{"compound": "C2H8Br3CuNO", "space_group": "P-1", "system": "(011) surface, ending in Cu over OH, from the bulk band edges", "method": "r²SCAN+rVV10", "ionization energy [eV]": 6.54}
{"compound": "ZB indium monophosphide", "system": "S(P)–S(P) pair", "method": "HSE06", "remark": "shallow levels aren't counted", "only thermodynamically stable charge state [e]": 2}
{"compound": "PtNi3Si4 (011)", "space_group": "Pm", "system": "top layer Si, then Si and NiPt", "method": "r2SCAN", "work function [eV]": 4.81}
{"compound": "RbScO2", "space_group": "R-3m", "system": "(10-11) surface, ending in half a plane of Rb over O", "method": "r2SCAN", "specific surface energy [J m-2]": 0.56}
{"compound": "Ti3Sn7O20", "space_group": "Cmmm", "system": "Sn vacancy, site 4l at 0 0.5 0.1, in the growth that favours it most", "method": "r²SCAN with HSE06 band edges", "formation energy (EF = Eg/2) [eV]": 5.38}
{"compound": "tetragonal germanium oxide", "system": "Si(Ge)–V(Ge) pair", "method": "r2SCAN", "remark": "Si_Ge–v_Ge can rearrange into a lower defect", "metastable (-1/-2) thermodynamic transition level above the valence band edge [eV]": 0.54}
{"compound": "monoclinic hafnium dioxide", "system": "C(O)–C(O) pair", "method": "r2SCAN", "remark": "a level of C_O–C_O may be missing", "metastable (+3/+2) thermodynamic transition level above the valence band edge [eV]": 0.06, "metastable (-2/-3) thermodynamic transition level above the valence band edge [eV]": 4.65, "metastable (-3/-4) thermodynamic transition level above the valence band edge [eV]": 3.21}
{"compound": "MgN3O9 (20-1)", "space_group": "Cc", "system": "top layer O, then O and N and, on the other side, top layer O, then Mg, O and N", "method": "r2SCAN", "average surface energy [J m-2]": 0.079, "average tensile surface stress (τ11 + τ22)/2 [N/m]": -0.1}
{"compound": "chalcopyrite In0.5Al0.5As (001)", "space_group": "I-42d", "system": "top layer half a plane of InAl, then 2 As, from the bulk band edges", "method": "r²SCAN+rVV10", "ionization energy [eV]": 5.10}
{"compound": "C5H10CuO6 (100)", "space_group": "P21", "system": "top layer H (out of CuH2), then O (out of CO), H (out of HO), O (out of HO), HO, C (out of CO), O, H, CuH (out of CuH2) and H", "method": "r²SCAN+rVV10", "directionally averaged tensile surface stress [N/m]": 0.1}
{"compound": "AgSnO5P", "space_group": "C2/c", "system": "V(Sn) defect, in equilibrium with the phases into which the crystal would decompose", "method": "r²SCAN with HSE06 band edges", "remark": "further charges may be stable", "defect formation energy of the -2 charge state for EF at the valence band edge [eV]": 5.70, "defect formation energy of the -3 charge state for EF at the valence band edge [eV]": 8.00, "defect formation energy of the -4 charge state for EF at the valence band edge [eV]": 11.53}
{"compound": "Zr7Sr2O16", "space_group": "R-3", "system": "N(O) defect, site 6c at 0 0 0.43, in the growth that favours it most", "method": "r²SCAN with HSE06 band edges", "remark": "further charges may be stable", "formation energy (EF = Eg/2) [eV]": 1.26}